LAK on r2SCAN geometries run on low-density a-InGaZnO₄ (ρ = 5.53 g/cm³), Zn atom (bonded to 4 O at 1.96 to 2.06 Å), defect-free, quenched sample 4 (remark: such values missed their lab check; a learned potential made the glass) finished: quadrupole coupling C_Q of ⁶⁷Zn = 29.9 MHz
r2SCAN+rVV10 run on one magnesium atom on an unsupported, defect-free monolayer of 1T-PtSe₂ (remark: this method missed its lab check; may not be converged) finished: binding energy (at its deepest site, against the free atom, positive if bound) = 1.88 eV, energy relative to the free atom (at the transition state for passing through) = 0.02 eV, energy relative to bulk Mg (at its deepest site) = -0.06 eV, energy relative to bulk Mg (at the transition state for passing through) = 1.83 eV
DD-PBE0 on r2SCAN geometries run on an extra Ga atom in amorphous Si4O5N2, Fermi level at mid-gap (remark: not checked against measurements; a learned potential made the glass; the cell was lower at charge 0, which isn't counted) finished: most stable charge state = 1 e
PBEsol run on Cu (copper) (Fm-3m, no. 225), type-B ledge (close-packed, with a triangular microfacet as its riser) on the (111)-oriented surface, unreconstructed, one layer high, from the vicinal (553) surface with terraces 9.5 Å wide finished: lowering of the step energy by relaxation (per period) = 43 meV, number of missing neighbours per period (within 3.03 Å, beyond the terraces') = 2, step period = 2.52 Å, step height = 2.06 Å
RPBE ΔSCF on r2SCAN+rVV10 geometries run on (2×2) phase of fcc-site O on Ir(111) at 1/4 ML coverage, surface Ir atom (bonded to 9 Ir, and to 2 C of the adsorbate; 1.1 Å below the adsorbate-free surface's top heavy atom; one of 2 alike) beside intact adsorbed benzene, coverage 0.98 per nm² (remark: its lab check passed, but had no case like this; a bond of the surface opens) finished: core-level Ir 4f7/2 binding energy (from the Fermi level, calibrated to one measured line) = 60.71 eV, core-level Ir 4f7/2 binding-energy shift (relative to the substrate's own line) = -0.10 eV
HISS run on m-hafnium oxide, osmium incorporated on the hafnium sublattice (OsHf), net spin 1 μB at charge -1 and 0 μB at charge -2 (remark: such values missed their lab check) finished: relaxation energy (charge -1, from the geometry of charge -2) = 1.18 eV, Huang Rhys factor (charge -1, from the geometry of charge -2) = 34, effective phonon energy (charge -1, along the -1/-2 configuration coordinate) = 29 meV, relaxation energy (charge -2, from the geometry of charge -1) = 1.02 eV, Huang Rhys factor (charge -2, from the geometry of charge -1) = 32, effective phonon energy (charge -2, along the -1/-2 configuration coordinate) = 26 meV
harmonic transition-state theory on r2SCAN+rVV10//rev-vdW-DF2 run on formation of NH₂* and HI* from NH₃* and I* on the (001) facet of β-Mo₂N terminated by both molybdenum and nitrogen (remark: the same calculation in rev-vdW-DF2 missed its lab check on barriers) finished: log10 of the backward rate constant in s⁻¹ (300 °C, per site at unit coverages) = 10.6
optB88-vdW//rev-vdW-DF2 run on NH on NH-precovered Mo(110) (precoverage 12.5 nm⁻²), 1.12 nm² cell (remark: the same calculation in rev-vdW-DF2 missed its lab check on clean surfaces; the layer rearranges into a higher form than its reference, and a lower one may exist) finished: formation energy (against NH3(g) and H2(g)) = -0.58 eV, change in adsorption energy from the clean surface (positive if weaker) = 0.91 eV